crystal; theory; remark; result
Na–InP (001) interface; r2SCAN; -; γ_int -0.64 J/m2
Lu3Ni/a-ZrO2; r2SCAN; a learned potential made the glass; "vacuum work function of the electrode cleaved from the insulator 3.197 eV; unrelaxed W_sep 4.815 J/m2"
amorphous Ta0.8La0.2O2.3 on InAs; r2SCAN with hybrid band edges; "a learned potential made the glass; this method failed its lab check"; "conduction band discontinuity (Ta0.8La0.2O2.3 minus InAs) 2.862 eV; valence band discontinuity (barrier for holes from InAs into Ta0.8La0.2O2.3) 2.591 eV"
TaTe2–β-Ga2O3 (001) interface; r2SCAN; -; γ_int 1.06 J/m2
monoclinic Al2O3 (100) with a defect chalcopyrite ZnIn2Te4 (100) overlayer; r2SCAN+rVV10; -; "work of interfacial separation 0.15 J/m2; smallest cross-interface atomic separation 3.13 Å; interface dipole -0.06 eV"
La5Si3–BeTe (001) interface; r2SCAN with HSE06 band edges; this method failed its lab check; "n-SBH 0.92 eV; p-SBH 1.49 eV"
tetragonal Ba2HfS4 (001) with a hexagonal Ho (10-10) overlayer; r2SCAN+rVV10; -; "smallest cross-interface atomic separation 2.64 Å; interface dipole 1.48 eV"
Ti3Rh5–AlGaN2 (10-10) interface; r2SCAN with HSE06 band edges; this method failed its lab check; "n-SBH 2.07 eV; p-SBH 2.12 eV"